| Compound | Symmetry | Theory | Negative of the energy of reaction with solid silicon [eV per Si atom] | First-step silicon uptake by weight of starting material [%] |
|---|---|---|---|---|
| AcNbO4 | I4_1/a, tetragonal | r²SCAN | 1.26 | 9.5 |